First-principles data

Co6TiSiGe5 (P6mm), +1.5% uniaxial strain along [0001], other dimensions held | GGA-PBEsol | magnetic moment 0.03 μB per atom
Ti3MoCN (No. 44), +3% uniaxial strain along [010] | GGA-PBEsol | computed band gap 0.00 eV